DFT results

Task: estimate the HSE06 result for an Os atom occupying a Si lattice site (Os_Si) in beta-silicon nitride [P63/m] (charge +2, spin 1, about Cs symmetry, nucleus: Os with 4 N at 1.81 to 1.89 Å, part of the defect and with the most spin) (remark: transition-metal guests' couplings missed their lab check; the ground state is unsure; much of the isotropic part may be the PAW potential's error; the PAW potential made test molecules' isotropic parts too large; the orbital term is left out, and may be large; the isotropic part lacks core polarization; in a test radical the isotropic part was over 25% off the all-electron value).
Answer: smallest-magnitude principal Os-189 HFCC -207 MHz, osmium-189 hyperfine tensor eigenvalue with the second-largest absolute value -244 MHz and principal ¹⁸⁹Os hyperfine coupling constant of largest magnitude -291 MHz